Computed values

We ran r2SCAN+rVV10 on the reaction BuPO3H2 → O2P(OH)Bu* + H* (by O-H scission; BuPO3H2 = butylphosphonic acid) on clean W(110) (1.13 nm² periodic slab model) and found that its d_TS(O–H) of the bond cleaved in the reaction is 1.14 Å, its lower bound for the imaginary normal-mode frequency of the first-order saddle point is 727 cm-1 and its zero-point correction to the TS energy referenced to the separated reactants is -0.16 eV.
We ran r2SCAN+rVV10 on the reaction Hthd → thd* + H* (by O-H scission; Hthd = 2,2,6,6-tetramethyl-3,5-heptanedione (enol)) on clean Cu(111) (1.48 nm² periodic slab model) and found that its d_TS(O–H) of the bond cleaved in the reaction is 1.37 Å, its lower bound for the imaginary normal-mode frequency of the first-order saddle point is 1246 cm-1 and its zero-point correction to the TS energy referenced to the separated reactants is -0.27 eV.
We ran r2SCAN+rVV10 on the reaction O-SiH2(NEt2)* → O-SiH2(NHEt)* + CH2=CH2 (alkene elimination; following O-H* + SiH2(NEt2)2 → O-SiH2(NEt2)* + HNEt2; the grafted Si is bonded to one O of the surface) on α-cristobalite SiO2(101) with single silanols (one OH per surface Si) at 4.9 per nm² (1.63 nm² simulation cell) and found that its R(O-H) in the transition-state geometry, new bond is 1.22 Å, its R(N-H) in the transition-state geometry, new bond is 1.02 Å, its d(N–C) at the TS (bond cleaved) is 2.02 Å, its d(C–H) at the TS (bond cleaved) is 1.38 Å, its d(O–H) at the TS (bond cleaved) is 2.22 Å and its lower bound on the size of the imaginary frequency along the reaction coordinate at the TS is 967 cm-1.
When the reaction phenol → OPh* + H* (by O-H scission) on clean Mo(110) (1.12 nm² periodic slab model) is calculated with r2SCAN+rVV10, the d_TS(O–H) of the bond cleaved in the reaction is 1.24 Å, the lower bound for the imaginary normal-mode frequency of the first-order saddle point is 1319 cm-1 and the zero-point correction to the TS energy referenced to the separated reactants is -0.27 eV.
We ran r2SCAN+rVV10 on the etch step *OH + *OH → *O + H2O(g) (H2O forming from OH and a neighbouring OH; once the site has reacted with 2 HCl) on bare α-Al2O3(0001) (1.37 nm² cell) and found that its interatomic O-H distance in the activated complex (bond made by the reaction) is 0.99 Å, its r(O-H) at the TS, bond broken is 1.99 Å, its length of the shortest of 3 scissile O-Al bonds in the transition-state geometry is 1.99 Å, its O–Al separation at the saddle point (longest of 3 bonds broken in the reaction) is 3.00 Å and its lower bound on the barrier's imaginary frequency along the reaction coordinate at the transition state is 112 cm-1.
When the reaction AcOH → OAc* + H* (by O-H scission; AcOH = acetic acid) on clean Co(0001) (0.84 nm² periodic slab model) is calculated with r2SCAN+rVV10, the d_TS(O–H) of the bond cleaved in the reaction is 1.31 Å, the lower bound for the imaginary normal-mode frequency of the first-order saddle point is 1210 cm-1 and the zero-point correction to the TS energy referenced to the separated reactants is -0.19 eV.
When the etch step *OH + *OH → *O + H2O(g) (H2O forming from OH and a neighbouring OH; once the site has reacted with 2 HCl) on bare anatase TiO2(101) surface (in-plane supercell area: 1.16 nm2) is calculated with r2SCAN+rVV10, the interatomic O-H distance in the activated complex (bond made by the reaction) is 1.20 Å, the r(O-H) at the TS, bond broken is 1.28 Å, the O-Ti distance at the transition state, a bond that the reaction breaks, shorter of two is 2.16 Å, the O-Ti distance at the transition state, a bond that the reaction breaks, longer of two is 2.22 Å and the lower bound on the barrier's imaginary frequency along the reaction coordinate at the transition state is 951 cm-1.